YSc₃Si₆Ge₆ (space group #8) / r2SCAN+SOC (remark: doubtful: it includes the strain energy of another functional's geometry) / energy relative to the composition-weighted average of Y₂Si₃Ge₃ and Sc₂Si₃Ge₃ in their C2/m forms: 9.595 meV atom⁻¹